| Formula | Symmetry | Theory | Lowest zone-centre optic mode frequency (negative when imaginary) [1/cm] |
|---|---|---|---|
| Cu2CdSiSe4 | I-42m | HSE06 | 49.25 |